Li2TaNbO6 in R3
functional: HSE06@PBE
theoretical band gap: 5.46 eV

GaAl5N6 in P31m, carbon-on-nitrogen substitution (C_{N}) (site 2 of 3), substituted fraction x = 1/18
functional: r²SCAN
net spin moment of the cell: 0.999 μB
largest spin moment on one atom: 0.302 μB

CuSnO2 in P4mm, nanosheet, 2 monolayers
functional: PBE+D3(BJ)
remark: doubtful
work function: 5.17 eV

HfSeS in P-3m1, iodine-on-selenium substitution (I_{Se}) (site 1 of 2), substituted fraction x = 1/16
functional: r2SCAN+D3(BJ)
lattice constant a: 3.692 Å
lattice constant c: 24.36 Å
mean distance from the doped site to its 3 nearest neighbours: 2.933 Å
change in volume per atom: 0.694 %

PbTi2SnO6 in P4mm, fluorine-on-oxygen substitution (F_{O}) (1-fold site), doped with 16.7% fluorine
functional: GGA-PBEsol
net spin moment of the cell: 0.919 μB
largest spin moment on one atom: 0.550 μB

(100)-oriented Si5C3Ge2 surface in C2, 7.6 Å thick layer
functional: GGA-PBEsol
ionization energy: 4.40 eV

lead dibromide (PbBr2) in R-3m, nanosheet, 5 monolayers
functional: rVV10
ionization energy: 6.90 eV

Ge8SnSi in Cm
functional: GGA-PBE
energy of formation: 0.03 eV/atom

(110)-oriented Co2PdNi surface in Pmmm, 4.2 Å thick layer
functional: EAM (force field)
surface energy: 1.73 J/m2

ZrWSi in Ima2
functional: MACE-MPA-0 (machine-learned potential)
energy of formation: -0.43 eV/atom

(10-10)-oriented WZ indium(III) arsenide surface, 3.7 Å thick layer
functional: GGA-PBE
surface energy: 0.36 J/m2
observed: InAs (F-43m): surface energy 0.43 J/m² (single crystal, (110) face, indentation)

HFeSe2 in Pnnm
functional: LDA
net moment: 0.21 μB/atom

Ga4SeS3 in Cm, nanosheet, 3 monolayers
functional: PBE+D3(BJ)
hole mass (harmonic mean over directions): 3.112 m_e

MoN in P63/mmc
functional: LDA (VWN)
density of states within about 0.4 eV of the Fermi level: 0.430 states/eV per atom

Pt4S2SbSe5 in Cm, two dopants in close proximity
functional: GGA-PBE
remark: doubtful: it includes the strain energy of another functional's geometry
interaction energy of the pair (negative for attraction): -0.178 eV

InAl3O6 in R-3, neutral In-on-Al antisite (site 2 of 2), 30-atom cell, from the pure elements
functional: GGA-PBE
remark: doubtful: it includes the strain energy of another functional's geometry
defect formation energy: 5.44 eV

HfTaS2Te2 in P2/m
functional: PBE+D3(BJ)
mean spacing of the layers: 6.391 Å

(11-20)-oriented NiTeSe surface in P3m1, 5.6 Å thick layer
functional: WC
remark: doubtful: it includes the strain energy of another functional's geometry
surface energy: 0.73 J/m2

MgZn2O3 in R3, Cu substituting for Zn (site 2 of 2), 1 in 8
functional: MS2
net spin moment of the cell: 1 μB
largest spin moment on one atom: 0.715 μB

moganite (silicon dioxide), (001) surface plane, 13.7 Å thick layer
functional: WC
ionization energy: 6.76 eV
observed: SiO2 (amorphous): ionisation energy 9.4 eV

(11-20)-oriented AlBN2 surface in R3m, 8.5 Å thick layer
functional: GGA-PBEsol
electron affinity: 2.66 eV

Ge2BiSbTe5 in R3m, arsenic-on-tellurium substitution (As_{Te}) (site 4 of 5), doped with 20% arsenic
functional: GGA-PBE
theoretical gap between filled and empty levels: 0.000 eV

(11-20)-oriented LaY surface in R3m, 5.5 Å thick layer
functional: PET-OMAD-S (machine-learned potential)
surface energy: 0.80 J/m2

(110)-oriented cubic titanium monocarbide surface, 9.2 Å thick layer
functional: GGA-PBE
surface energy: 3.61 J/m2
observed: TiC (Fm-3m): mean surface energy 1.19 J/m² (polycrystal)